crystal & case & method & remark & slab energy in excess of the bulk crystal divided by the total area of both surfaces [J/m2] & energy measured from that of the bulk P21/c monoclinic structure [meV per cation] \\
\hline
free-standing (111) slab of polar orthorhombic (Pca21) Hf$_{0.5}$Zr$_{0.5}$O$_{2}$ with 4 cation layers & polar axis c, Hf and Zr in alternate planes, bare & PBEsol on r2SCAN+rVV10 geometries & not checked against measurements; includes the effect of the field from its faces' net charge & 1.322 & 523.2 \\